DFT results

r²SCAN gives an O atom (bonded to 2 Ga and 1 Zn; 2.86 Å from the defect) at an O vacancy holding one H (charge +1; as H on metal; the missing O was bonded to 3 Ga; nearest metals Ga at 1.8 Å, Ga at 2.0 Å, Ga at 2.3 Å, Ga at 3.3 Å and Zn at 3.4 Å) in Ga-Zn-O in the amorphous phase (Ga:Zn at. ratio 2:1) (remark: such values missed their lab check; a learned potential made the glass) a ¹⁷O C_Q of 5.59 MHz and an EFG tensor asymmetry of 0.86.
RPBE-D3//r2SCAN+rVV10 predicts that H2S adsorption on clean Ia-3 In2O3(111) (coverage 0.56 × 10¹⁴ cm⁻², molecular state) (remark: not checked against measurements; at best metastable, as a reacted form is lower in r2SCAN+rVV10) has an adsorption energy E_ads (negative = exothermic) of -0.55 eV.
LAK on r2SCAN geometries predicts that an O atom (bonded to 2 Ga and 1 Zn; to 1 In, 2 Ga and 1 Zn without the defect; 3.20 Å from the defect) at an O vacancy (charge 0; the missing O was bonded to 3 In and 1 Zn; nearest metals Zn at 1.8 Å, In at 2.1 Å, In at 2.6 Å, In at 2.7 Å and Ga at 3.1 Å) in a-InGaZnO (In:Ga:Zn = 4:2:3) (remark: such values missed their lab check; a learned potential made the glass) has a ¹⁷O C_Q of -2.22 MHz.
DFT-LDA gives wurtzite GaN with Sr on 8.33% of the cation sites and Ge on 8.33% of the cation sites (stress-free, one quasi-random Ga40Sr4Ge4N48 cell, single domain) (remark: not checked against measurements; the atoms moved further after the cell was relaxed, which leaves some stress) a piezoelectric constant e33 of 1.09 C/m², a piezoelectric constant e31 of -0.34 C/m², a piezoelectric constant e15 of -0.37 C/m² and a piezoelectric stress constant e31,f of a clamped thin film of -0.68 C/m².
ωB97X-D3(BJ) gives gaseous Al(CH3CH(CH3)O)(OSi(NH2)3)(CH3) a magnitude of the dipole moment of 4.51 D.
scalar-relativistic r2SCAN gives a single gas-phase pair of neutral Cu and Rb atoms (lowest-energy state found, μ > 0 for Rb(δ+) polarity) a permanent dipole moment (PDM) at R = 0.6 Å of 2.64 D, a permanent dipole moment (PDM) at R = 0.7 Å of 1.42 D, a permanent dipole moment (PDM) at R = 0.8 Å of 2.19 D, a permanent dipole moment (PDM) at R = 0.9 Å of 3.29 D, a permanent dipole moment (PDM) at R = 1 Å of 4.12 D and a permanent dipole moment (PDM) at R = 1.1 Å of 4.72 D.
harmonic transition-state theory on optB88-vdW//rev-vdW-DF2 predicts that the elementary step SiHBr2* → SiHBr* + Br* on Si-terminated MoSi2(10-11) (hexagonal phase) (remark: the same calculation in rev-vdW-DF2 missed its lab check on barriers; the surface itself rearranges; an earlier saddle may be higher) has a log10 of the forward rate coefficient in s⁻¹ at 200 °C of 11.8, a log10 of the forward rate coefficient in s⁻¹ at 300 °C of 11.9, a log10 of the forward rate coefficient in s⁻¹ at 400 °C of 12.0 and a log10 of the site-normalized backward rate constant in s⁻¹ at unit coverages, 300 °C of 5.2.
LAK + defect scattering theory gives N_i in Cu (copper) [Fm-3m] a residual resistivity increase per at.% of defects, dilute limit of 9.47 μΩ cm per at.%.